Calculations on a substrate-free Hf0.5Zr0.5O2 film 6 cation layers thick, cut parallel to the (010) plane of the antipolar Pbca crystal (indexing basis (a, b, c) = (10.0, 5.2, 5.1) Å, interleaved Hf and Zr planes, ε_∥ = -3% (biaxial), both faces bare) with r2SCAN+rVV10 (remark: not checked against measurements) yield a surface stress perpendicular to the cell's 4.91 Å edge (positive if tensile) of 0.68 N/m and a magnitude of the shear surface stress along the cell's 4.91 Å edge of 2.38 N/m.